DFT results

At the DFT-r2SCAN level, the Sc4TiSb5 (110) surface [I4/mmm, #139] (film 11.5 angstroms in thickness) shows a calculated bandgap of 0.00 eV.
At the PBEsol+D3(BJ) level, Ca2SiTe3Se [Amm2, #38] (remark: doubtful: it includes the strain energy of another functional's geometry) shows a ΔE_mix vs. Cmmm Ca2SiSe4 and Cmmm Ca2SiTe4 of 31.91 meV atom⁻¹.
At the DFT-r2SCAN level, the MgPd2As (001) surface [Cmcm, #63] (film 14.4 angstroms in thickness) shows a γ_surf of 1.34 J/m^2.
According to HISS, the Sr2LuNbO6 (010) surface [P21/c, #14] (film 5.8 angstroms in thickness) has an EA of 1.36 eV.
At the DFT-r2SCAN level, N substituting for H in LiNiH3 [Pm-3m] (1 in 24) shows an average DOS within approximately ±0.4 eV of the Fermi level of 0.151 states/eV per atom, a spin polarization ratio near the Fermi energy of -5.14 %, a total spin moment m_s of the cell of 1.823 μ_B and a largest on-site spin moment of 0.688 μ_B.
At the DFT-HSE06 level, the (110) surface of SrMg2Au [Cmcm] (12.3 Å film) shows an E_vac − E_F of 3.37 eV.
At the DFT-HSE06 level, Ge substituting for Al (site 1 of 6) in TaNb3Al12 [P2/m] (1 in 24) shows a substitution energy of 0.71 eV.
At the DFT-r2SCAN level, Nb_Hf (site 1 of 2) in Hf4C2SbAs [P-6m2, #187] (substitution level 1/16) (remark: doubtful) shows a c-axis lattice parameter of 13.08 angstrom.
According to DFT-r2SCAN, Ni substituting for Bi (site 2 of 2) in BiTaO4 [P-1] (25% Ni) has a calculated E_gap (HOMO-LUMO) of 0.951 eV.
According to DFT-r2SCAN, Li2CuPS4 [Aem2, #39] (remark: doubtful) has a directionally averaged hole effective mass (harmonic mean) of 1.142 m₀.
According to DFT-r2SCAN, HfCrRuAl [F-43m, #216] has a bulk modulus K of 169 GPa.
At the DFT-PBEsol level, a (001) film of Ni4S (about 10 Å thick, with Cu for the outermost Ni) shows an average DOS within approximately ±0.2 eV of the Fermi level of 0.855 states/eV per atom.